DFT results

diffusion of Ga along the fcc Rh Σ5 (210)[001] symmetric tilt GB; RPBE (remark: the same calculation in r2SCAN missed its lab check); excess energy of Ga on a substitutional site over the most favorable Ga configuration there 0.00 eV; energy of substitutional Ga paired with an Rh-site vacancy, relative to the lowest-energy Ga state there 1.05 eV; energy penalty for Ga as an interstitial or interstitialcy relative to its most stable state there 0.59 eV